Within r2SCAN+U and HSE06, GeV₃O₉ in Cc, monoclinic is found to have a wavenumber of the highest-lying longitudinal polar phonon of 1020 cm-1.